Simulation summary

1. CdPbTe₂ (R3m): PET-OMat-S (machine-learned potential) min. optical phonon freq. at Γ (imag. as negative) 17.20 cm⁻¹
2. In₃PAs₂ (I4̄m2): GGA-PBEsol min. optical phonon freq. at Γ (imag. as negative) 48.47 cm⁻¹
3. NiAs-type nickel bismuthide (P6₃/mmc), uniaxial strain ∥ [0001]: -2%: PET-OMAD-S (machine-learned potential) min. optical phonon freq. at Γ (imag. as negative) 95.55 cm⁻¹
4. calcium boride (Pm3̄m): CHGNet 0.3.0 (machine-learned potential) min. optical phonon freq. at Γ (imag. as negative) 91.91 cm⁻¹
5. B2 nickel monoaluminide, +1.5% biaxial strain parallel to (001): GGA-PBEsol min. optical phonon freq. at Γ (imag. as negative) 295.7 cm⁻¹
6. VCoSi (F4̄3m): AM05 min. optical phonon freq. at Γ (imag. as negative) 313.3 cm⁻¹
7. InGaPAs (P3m1): PET-OMAD-S (machine-learned potential) min. optical phonon freq. at Γ (imag. as negative) 50.42 cm⁻¹
8. Cr2WAlN4 (P3m1): MACE-MPA-0 (machine-learned potential) min. optical phonon freq. at Γ (imag. as negative) 52.20 cm⁻¹
9. graphite (carbon) (P6₃/mmc), +3% biaxial strain parallel to (0001): rVV10 (remark: doubtful) min. optical phonon freq. at Γ (imag. as negative) -47.38 cm⁻¹
10. zincblende gallium monoarsenide, uniaxial strain ∥ [110]: +2%: bond-order (force field) min. optical phonon freq. at Γ (imag. as negative) 301.5 cm⁻¹
11. MgCdTe₂ (P4̄m2): PET-MAD-S 1.6 (machine-learned potential) min. optical phonon freq. at Γ (imag. as negative) 42.38 cm⁻¹
12. InGaN₂ (P3m1): r²SCAN min. optical phonon freq. at Γ (imag. as negative) 109.5 cm⁻¹
13. TiYSc₂O₆ (P4/mmm): MACE-MPA-0 (machine-learned potential) min. optical phonon freq. at Γ (imag. as negative) -324.0 cm⁻¹
14. AlHO₂, nanosheet: PET-OMAD-S (machine-learned potential) min. optical phonon freq. at Γ (imag. as negative) 135.6 cm⁻¹
15. Ge₅HfN₈ (Pm): GGA-PBE min. optical phonon freq. at Γ (imag. as negative) 69.96 cm⁻¹, average ε_∞ 5.631
16. Ga₅N₄As (I4̄m2): GFN1-xTB (tight binding) min. optical phonon freq. at Γ (imag. as negative) 48.95 cm⁻¹
17. tetradymite-type Sb₂SeTe₂, +2% biaxial strain parallel to (0001): MACE-MPA-0+D3(BJ) (machine-learned potential) min. optical phonon freq. at Γ (imag. as negative) 53.96 cm⁻¹
18. La₂SSe₂ (P6̄m2): r²SCAN min. optical phonon freq. at Γ (imag. as negative) -46.00 cm⁻¹
19. HfSnO₄ (Cmmm), uniaxial strain ∥ [010]: -0.5%: LDA min. optical phonon freq. at Γ (imag. as negative) 93.19 cm⁻¹
20. zinc silicon nitride (P3m1): AM05 min. optical phonon freq. at Γ (imag. as negative) 165.1 cm⁻¹
21. Ca₂TiSnO₆ (Fm3̄m): vdW-DF-C09 min. optical phonon freq. at Γ (imag. as negative) -227.7 cm⁻¹
22. carbon dioxide (P6₂22): r²SCAN min. optical phonon freq. at Γ (imag. as negative) -260.7 cm⁻¹, average ε_∞ 3.158, long-wavelength refractive index n_∞ averaged over polarisation directions 1.777, optical anisotropy Δn (n_e − n_o) 0.001; vs experiment: CO2 (solid, Pa-3): refractive index = 1.41 (at 589 nm)
23. NiC₆ (P6/mmm): GGA-PBEsol min. optical phonon freq. at Γ (imag. as negative) -138.9 cm⁻¹
24. AuIn (P4/mmm), +3% [001] uniaxial strain, lateral dimensions fixed: revPBE+D3(BJ) min. optical phonon freq. at Γ (imag. as negative) 67.98 cm⁻¹
25. Ba₂SnPbO₆ (P4/mmm): GGA-PBEsol min. optical phonon freq. at Γ (imag. as negative) 77.77 cm⁻¹
26. HfSSe (P2/m): PET-OMat-S+D3(BJ) (machine-learned potential) min. optical phonon freq. at Γ (imag. as negative) 60.48 cm⁻¹
27. Na₈Li₃InPb₄ (P6̄m2): PET-MAD-S 1.6 (machine-learned potential) min. optical phonon freq. at Γ (imag. as negative) -33.10 cm⁻¹
28. BaPd₂Sb₂ (P4/mmm), +2% biaxial strain parallel to (001): GGA-PBEsol min. optical phonon freq. at Γ (imag. as negative) 45.03 cm⁻¹
29. 2H-metallic silver, ε_biax = -3.6% in the (0001) plane, all other strains zero: EAM (force field) min. optical phonon freq. at Γ (imag. as negative) 80.99 cm⁻¹
30. Y4CdAs4S (R3m): GGA-PBE min. optical phonon freq. at Γ (imag. as negative) 18.74 cm⁻¹
31. NiAl7 (I4/mmm), +3.6% biaxial strain in the (001) plane, other dimensions held: GGA-PBEsol min. optical phonon freq. at Γ (imag. as negative) 26.53 cm⁻¹
32. titanium monosilicide (Cmmm), [010]–[001] shear strain: +1.12%: GGA-PBEsol min. optical phonon freq. at Γ (imag. as negative) 143.5 cm⁻¹